[LDA+U] Fe2OF3 in Cmcm, #63, +1% equibiaxial strain in (001), other strain components zero (remark: not the ground state; doubtful): average DOS within approximately ±0.4 eV of the Fermi level = 0.325 states/eV per atom, DOS spin polarization near E_F = -100 %
[PBE] ZrHf2MoSi8 in C222, #21: average DOS within approximately ±0.4 eV of the Fermi level = 0.311 states/eV per atom